Computed values

| Crystal | Space group | Case | Theory | Remark | Result |
|---|---|---|---|---|---|
| HfZrO4 | Pc | La on Hf's site next to Ta on Hf's site, polar orthorhombic phase, Hf and Zr in alternate (001) planes, charge +1, spin 1/2, about C1 symmetry, nucleus: Ta with 7 O at 1.87 to 2.27 Å, part of the defect, 3.75 Å from the atom with the most spin | r²SCAN on HSE06 geometries | a lower, rearranged state exists | net spin on the atom (in its Voronoi cell) 0.000 electrons |
| β-Si3N4(0001) with 6.0 F and 6.0 NH per nm² | - | Zr atom (in C6H18N3Zr; bonded to 3 N, and to F of the surface) of reacted Zr(NMe2)4 (split into C6H18FN3Zr (with F from the slab, with no bond to the surface) and C2H6N (on Si)), coverage 0.67 per nm² | HSE06 ΔSCF on r²SCAN+rVV10 geometries | its lab check passed, but had no case like this; its calibration, in a metal, may not carry over; other products may be lower; less sure for a transition metal in a compound | core-level Zr 3d5/2 binding energy (from the vacuum level of the adsorbate-free surface, calibrated to one measured line) 186.05 eV |
| symmetric Σ5 [001] tilt grain boundary on the (210) plane of CsCl-type NiAl containing W in place of Ni | - | 1.36 solute atoms per nm² | r²SCAN + Landauer transport | this method missed its lab check on pure metals' clean boundaries; may not be converged | specific resistance added to the clean boundary's 0.224 fΩ m²; specific resistance 1.04 fΩ m²; mean electron reflection probability 51.5 %; Landauer conductance per area 0.4940 ×10¹⁵ S/m² |
| gaseous SiH2(OMe) | - | name: dihydrido(methoxo)silicon | G0W0@ωB97X-D3(BJ)//ωB97X-D3(BJ) | not checked against measurements | binding energy of occupied level 7 (counted from the highest, with levels of like energy grouped) 15.0 eV; binding energy of occupied level 8 (counted from the highest, with levels of like energy grouped) 15.4 eV; binding energy of occupied level 9 (counted from the highest, with levels of like energy grouped) 16.0 eV; binding energy of occupied level 10 (counted from the highest, with levels of like energy grouped) 18.0 eV; binding energy of occupied level 11 (counted from the highest, with levels of like energy grouped) 18.3 eV; binding energy of occupied level 12 (counted from the highest, with levels of like energy grouped) 22.9 eV |
| aqueous-phase scission of the Si-C linkage by H3PO4 in the Si(OSiH3)(OH)2-CH3 cluster representing a low-κ SiCOH dielectric | - | 3 further explicit waters, etchant at 1 mol/L, direct path with no adduct | LC-ωPBE-D3(BJ)/SMD//B3LYP-D4 | this method missed its lab check; the change with temperature is unreliable; a lower path may exist | log10 of the Eyring rate per bond in s⁻¹ (80 °C, 1 mol/L of etchant) -15.4; log10 of the Eyring rate per bond in s⁻¹ (160 °C, 1 mol/L of etchant) -12.1 |
| tantalum(IV) carbide | Fm-3m, no. 225 | interstitial iridium (Ir_i) | PBEsol on r²SCAN geometries | not checked against measurements; it pushes an atom of C off its site | solution energy (against bulk Ir) 9.22 eV |
| InAlP2 | P-4m2 | Ir on In's site | r²SCAN with HSE06 band edges | spin-orbit coupling matters here, and is left out; less sure for a partly filled d or f shell; a charge may not be stable | transition level above valence band (+2/+1) 0.29 eV; transition level below conduction band (+2/+1) 1.97 eV; transition level above valence band (-1/-2) 2.00 eV; transition level below conduction band (-1/-2) 0.27 eV |
| sinoite (disilicon dinitride oxide) | - | silicon-site copper (Cu_Si), net spin 1 μB at charge -2 and 0 μB at charge -3 | HSE06 | such energies were too low in their lab check | vertical emission energy if radiative (electron capture at charge -2) 0.26 eV; vertical photoionization energy (electron release from charge -3) 1.88 eV; vertical emission energy if radiative (hole capture at charge -3) 4.71 eV; vertical photoionization energy (hole release from charge -2) 6.34 eV |
| bare α-Al2O3(0001) | - | surface O atom (bonded to 5 Al; 2.2 Å below the adsorbate-free surface's top heavy atom; one of 2 alike) beside intact adsorbed SnCl4, coverage 0.73 per nm² | r²SCAN+rVV10 | partly dissociated, with a bond stretched by over 18%; at best metastable, as a reacted form is lower | shortest bond length O-Al 1.87 Å; longest bond length O-Al 2.08 Å |
| step SiH3CH3* → SiH2CH3* + H* on EtCp-precovered CoSi(100) (Co/Si termination, 1.9 EtCp nm⁻²) | - | 1.56 nm² cell | RPBE//rev-vdW-DF2 | it may split as it lands | activation barrier from the adsorbed reactant 0.18 eV |
| amorphous Ga-Zn-O with Ga:Zn = 1:1 | - | O atom (bonded to 1 Ga and 3 Zn; 3.24 Å from the defect) at an O vacancy holding one H (charge -1; as H on metal; the missing O was bonded to 1 Ga and 2 Zn; nearest metals Zn at 1.5 Å, Zn at 2.1 Å, Ga at 2.7 Å, Ga at 2.9 Å and Ga at 3.4 Å) | HSE06 on r²SCAN geometries | such values missed their lab check; a learned potential made the glass; metals trap two of the electrons | quadrupole coupling C_Q of ¹⁷O 2.04 MHz |
| dissociation of H from adsorbed BHOC(CH3)(CHC(CH3)(O)), leaving BOC(CH3)(CHC(CH3)(O))* with H* also adsorbed, at Ir(100) | - | - | r²SCAN+rVV10//rev-vdW-DF2 | the same calculation in rev-vdW-DF2 missed its lab check; the saddle is mainly another motion than the bond's breaking | activation barrier from the adsorbed reactant 0.14 eV |
| diamond-cubic Ge | Fd-3m | C on Ge's site next to interstitial H, at the measured lattice, charge 0, spin 1/2, about C3v symmetry, nucleus: Ge with 4 Ge at 2.44 to 2.45 Å, 7.74 Å from the atom with the most spin, mean of 3 alike | DD-PBE0 on HSE06 geometries | - | net spin on the atom (in its Voronoi cell) 0.010 electrons |
| an O vacancy near the interface of amorphous Al2O3 on bixbyite In2O3(001) | - | 4.1 Å into the amorphous Al2O3 from interface 2, at a site bonded to 3 Al | HSE06 | one site in one model | net spin moment (charge state +2) 0.00 μB; shortest distance across the vacancy, Al-Al (charge state +2) 3.05 Å |
| amorphous InGaZnO4 with a surface OH density of 6.9 nm⁻² | - | band of the umbrella of CH3 bonded to N (mixed with the antisymmetric deformation of CH3 bonded to Si; 2 modes per cell) at the reacting site before the step O-H* + O-SiMe2(NMe2)* → (O)2SiMe2* + HNMe2 (earlier: SiMe2(NMe2)2 binds at O-H and loses NMe2 as HNMe2), 1.2 nm² cell | r²SCAN+rVV10 | such values missed their lab check in r2SCAN+rVV10; one small patch, and a learned potential made the glass | harmonic wavenumber of the band's lowest mode 1423 cm-1; harmonic wavenumber of the band's highest mode 1450 cm-1 |
| amorphous In-Zn-O with In:Zn = 2:1 | - | In atom (bonded to 5 O at 2.11 to 2.17 Å), defect-free, quenched sample 7 | LAK on r²SCAN geometries | such values missed their lab check, which had only other elements; a learned potential made the glass | quadrupole coupling C_Q of ¹¹⁵In 179 MHz |
| AlTiN2 | I41/amd, no. 141 | aluminum-site cadmium (Cd_Al), an ordered alloy | RPBE on r²SCAN geometries | not checked against measurements | solution energy (against bulk Cd and bulk Al) 4.58 eV |
| amorphous In-Zn-O with In:Zn = 1:5 | - | O atom (bonded to 3 In and 1 Zn; to 2 In and 2 Zn without the defect; 2.19 Å from the defect) at interstitial H (charge -1; as a hydroxyl; nearest metals Zn at 2.4 Å, Zn at 2.4 Å, Zn at 2.6 Å, Zn at 2.8 Å and In at 2.9 Å) | HSE06 on r²SCAN geometries | such values missed their lab check; a learned potential made the glass; it may ionize in a larger cell; metals trap two of the electrons, and in HSE06 such forms are almost never as stable as charge +1 | quadrupole coupling C_Q of ¹⁷O 2.39 MHz |
| amorphous In-Ga-Zn-O (In:Ga:Zn = 5:1:6) | - | O atom (bonded to 2 In and 2 Zn; 3.69 Å from the defect) at an O vacancy holding two H (charge 0; as one H on metal and a hydroxyl; the missing O was bonded to 2 In and 1 Ga; nearest metals Ga at 1.9 Å, In at 2.3 Å, In at 2.5 Å, Zn at 3.2 Å and Zn at 3.8 Å) | r²SCAN | such values missed their lab check; a learned potential made the glass; it may ionize in a larger cell | quadrupole coupling C_Q of ¹⁷O -2.46 MHz; field-gradient asymmetry η 0.42 |
| SiO2(101) (α-cristobalite, 4.9 single silanols/nm²) | - | band of the O-H stretch of weakly hydrogen-bonded OH bonded to Si (one mode per cell) at the reacting site before the step Y-O-H* + HfCl4 → Y-O-HfCl3* + HCl (earlier: YCp3 binds at O-H and loses Cp as CpH, then H2O replaces the grafted group's Cp with OH, releasing CpH (twice)), 1.6 nm² cell | PBEsol | one OH had gained or lost an atom beforehand, which the equation doesn't show | mean length of the stretching bonds 0.986 Å |
| antipolar orthorhombic (Pbca) HfO2 with C on 3.12% of the anion sites and compensating vacancies on 3.12% of the O sites | - | stress-free, Hf32C2O60 cell | PBEsol | not checked against measurements | energy relative to the polar Pca21 phase -31.4 meV per formula unit |
| non-crystalline Ga2O3 | - | Ga atom (neighbours O at 1.84, 1.84, 1.89, 2.00 and 2.11 Å; nearest metal Ga at 2.96 Å), defect-free, quenched sample 7 | r²SCAN | not checked against measurements; a learned potential made the glass | initial-state Ga 1s binding-energy shift (relative to its element's mean in the defect-free film) 0.03 eV |
| hydroxylated hexagonal La2O3(0001) (10.0 OH/nm²) | - | surface O atom (bonded to 3 La, and to W of the adsorbate; 0.7 Å below the adsorbate-free surface's top heavy atom) beside the adsorbed product of the step O-H* + WF6 → O-WF5* + HF, coverage 0.83 per nm² | PBEsol ΔSCF on r²SCAN+rVV10 geometries | its lab check passed, but had no case like this; one of several forms of this termination; the surface is metastable, as it has a lower form; the product may have lower forms; a little less sure, as it converged slowly | core-level O 1s binding energy (from the vacuum level of the adsorbate-free surface, calibrated to one measured line) 534.06 eV |
| Pmc21 MgZnO2 doped with 1.3×10^21 cm^-3 W on Zn sites (6.25% substitution) | - | ordered alloy, periodic array of neutral dopants, at the undoped r2SCAN lattice, site symmetry 1, no spin-orbit coupling | TASK on r²SCAN geometries | not checked against measurements; another form is close in energy, and other methods may prefer it | calculated mean energy of the lowest majority-spin W d level in the gap (above the valence band edge) 1.95 eV; calculated bottom of the lowest majority-spin W d level in the gap (above the valence band edge) 1.82 eV; calculated top of the lowest majority-spin W d level in the gap (above the valence band edge) 2.08 eV; filling of the lowest majority-spin W d level in the gap 100 %; share on W of the lowest majority-spin W d level in the gap 57 % |